r2SCAN+rVV10 gives the band of the O-H stretch of OH bonded to Si (one mode per cell) at the reacting site before the step O-SiMe3* + ZnEt2 → O-ZnEt* + SiMe3Et (earlier: SiMe3(NMe2) binds at O-H and loses NMe2 as HNMe2) on α-cristobalite SiO₂(101) surface with 4.9 single silanol groups per nm² (A_cell = 1.6 nm²) (remark: not checked against measurements) a per-cell infrared absorption intensity for light polarized normal to the surface of 31 km/mol.